Computed values

We ran rev-vdW-DF2 on the reaction Si2Cl6* → 2 SiCl3* on Si-terminated NbSi2(10-12) precovered with 5.2 Br per nm² (1.53 nm² cell) (remark: the barrier may be too low, as DFT didn't follow the whole path) and found that its transition-state Si–Si bond length for the bond being broken is 2.82 Å, its magnitude of the TS imaginary frequency with the slab atoms held fixed is 202 cm^-1, its transition-state net Bader charge of the adsorbate is -0.26 e and its ΔZPE‡ (forward) is -0.04 eV.

When the surface step Si₃H₈* → SiH₃SiH₂* + SiH₃* on Si-terminated C54-TiSi₂(111) with a preadsorbed I coverage of 5.9 nm⁻² (1.36 nm² cell) is calculated with rev-vdW-DF2 (remark: the layer has a lower arrangement that the search missed; the layer rearranges into a higher form than its reference, and a lower one may exist), the transition-state Si–Si bond length for the bond being broken is 2.63 Å, the magnitude of the TS imaginary frequency with the slab atoms held fixed is 84 cm^-1, the transition-state net Bader charge of the adsorbate is -0.31 e and the ΔZPE‡ (forward) is -0.04 eV.

When the Si₂H₆* → 2SiH₃* step on Si-terminated NiSi₂(111) + 15.6 Ni/nm² (1.15 nm² cell) is calculated with rev-vdW-DF2 (remark: the surface itself rearranges), the transition-state Si–Si bond length for the bond being broken is 2.99 Å, the magnitude of the TS imaginary frequency with the slab atoms held fixed is 158 cm^-1, the transition-state net Bader charge of the adsorbate is 0.39 e and the ΔZPE‡ (forward) is -0.07 eV.

When SiH₂SiH₂(ads) → 2 SiH₂(ads) on CoSi₂(110) with Co/Si termination is calculated with rev-vdW-DF2 (remark: the saddle has no imaginary mode on a rigid slab; the barrier may be far too high, as the path may not begin at the reactant's lowest pose), the transition-state Si–Si bond length for the bond being broken is 3.99 Å, the transition-state net Bader charge of the adsorbate is 0.12 e and the ΔZPE‡ (forward) is 0.00 eV.